First-principles data

Within r²SCAN, Co at the (11-24)[1-100] symmetric tilt grain boundary in hcp Ru (substituting for Ru 1.8 Å from the boundary plane, one solute atom per 0.65 nm²) (remark: this method missed its lab check) is found to have a segregation energy from substitutional solution in bulk ruthenium (negative when the solute is bound) of -0.04 eV.